Computed values

compound; space group; system; functional; remark; result
[MoO(OH)2(H2O)3]+ in water; -; spin doublet, distorted octahedral coordination; ωB97M-V/SMD//B3LYP-D4 with no outer waters; -; "E(HOMO) -9.475 eV; LUMO eigenvalue (state may have diffuse character) -0.379 eV; continuum solvation energy -407.6 kJ mol⁻¹; dipole moment about the center of mass 12.99 D"
TiSi2; Cmcm; -; RPBE on rescaled r2SCAN geometries; -; bulk DOS at the Fermi level 0.270 states/(eV atom)
a bilayer of PtSSe (S-Pt-Se from the bottom) on H-MoTe2 in AbA AbC stacking; -; sites lettered from the bottom, anions in capitals, strained to a common lattice; HSE06-D3(BJ) on r2SCAN+rVV10 geometries; not checked against measurements; potential step (top vacuum minus bottom vacuum) 689.4 mV
amorphous SiO2 with a surface F density of 4.1 nm⁻²; -; reaction RuO4 → RuO4 (which only trades O with the surface, and is left with no bond to it), 1.45 nm² of surface per supercell; r2SCAN+rVV10; "this method missed its lab check on barriers; one patch of a glass that a learned potential made; the slab has a lower form"; "reaction barrier from the adsorbed state 2.33 eV; TS energy relative to separated reactants 1.81 eV"
GaSb; F-43m; (111) nanotwin three interplanar spacings thick, upper and lower faces combined; HSE06 on r2SCAN geometries; not checked against measurements; planar fault energy 40.9 mJ/m²
N on Se's site in free-standing monolayer 1T-HfSe2; -; -; HSE06; "a shallow level, mostly set by the cell's size; depends on the cell's size; such values missed their lab check"; "acceptor ionization energy (0/-) 0.19 eV; charge-state transition level (0/-) under the CBM 1.17 eV; CTL (0/-1) w.r.t. vacuum -5.95 eV"
Langmuir–Hinshelwood step HCl* + O* → OH* + Cl* on Al-terminated Al3Ta(110); -; -; r2SCAN+rVV10//rev-vdW-DF2; not checked against measurements; reaction energy with each species adsorbed separately -1.32 eV
gas-phase reaction Al(CH3)2Cp → Al(cyclo[CCHCHCHCH])(CH3) + CH4; -; -; r2SCAN-D4//PBE0-D3(BJ); the same calculation in ωB97M-V missed its lab check on main-group barriers; activation enthalpy of an individual reaction step at 298 K 258.4 kJ mol⁻¹